Simulation summary

trigonal ZrNbSiO6 (P3m1, trigonal) / MACE-MPA-0 (machine-learned potential) / enthalpy of formation: -2.55 eV/atom
monoclinic NbTiGe2Si2 (C2, monoclinic) / revPBE (remark: doubtful: it includes the strain energy of another functional's geometry) / enthalpy of formation: -0.41 eV/atom
hexagonal HgPbSe2 (P-6m2, hexagonal) / PET-OMat-S (machine-learned potential) (remark: doubtful: it includes the strain energy of another functional's geometry) / enthalpy of formation: -0.16 eV/atom
perovskite MnRbF3 (Pm-3m, cubic) / PBEsol / enthalpy of formation: -2.55 eV/atom
rhombohedral MoTi (R-3m, rhombohedral) / r2SCAN / enthalpy of formation: 0.20 eV/atom
orthorhombic ordered Co2Ge0.5Si0.5 (Pmn21, orthorhombic) / LAK (remark: doubtful: it includes the strain energy of another functional's geometry) / enthalpy of formation: 0.04 eV/atom
CaZrO3 (P4mm) / PBE / enthalpy of formation: -3.36 eV/atom [measured: CaZrO3 (perovskite, Pnma): formation enthalpy -1766.9 kJ/mol (298.15 K)]
cubic Ru2Ta (Fd-3m, cubic) / rSCAN (remark: doubtful: it includes the strain energy of another functional's geometry) / enthalpy of formation: -0.06 eV/atom
rhombohedral ordered Ge0.5Si0.5C (R3m, rhombohedral) / BLYP / enthalpy of formation: 0.09 eV/atom
tetragonal SnTiBa2O6 (P4mm, tetragonal) / r2SCAN (remark: doubtful: it includes the strain energy of another functional's geometry) / enthalpy of formation: -2.95 eV/atom
rhombohedral ZnCs2SeSO6 (R-3m, rhombohedral), R-3m ordered phase, 0% dissimilar pairs / PBE+D3(BJ) / enthalpy of formation: -1.39 eV/atom
trigonal Al2CuSiO6 (P-3m1, trigonal) / PBE+D3(BJ) / enthalpy of formation: -2.16 eV/atom
tetragonal VTaSe5 (I4mm, tetragonal) / PBE (remark: doubtful: it includes the strain energy of another functional's geometry) / enthalpy of formation: -0.23 eV/atom
rhombohedral TiZrPb2O6 (R3m, rhombohedral) / r2SCAN (remark: doubtful: it includes the strain energy of another functional's geometry) / enthalpy of formation: -2.61 eV/atom
rhombohedral Mo2TiB6 (R-3m, rhombohedral) / r2SCAN (remark: doubtful: it includes the strain energy of another functional's geometry) / enthalpy of formation: -0.58 eV/atom
orthorhombic CdGeAs2 (Aem2, orthorhombic) / LDA (remark: doubtful: it includes the strain energy of another functional's geometry) / enthalpy of formation: -0.01 eV/atom [measured: CdGeAs2 (I-42d): formation enthalpy -64.8 kJ/mol, or -0.168 eV/atom]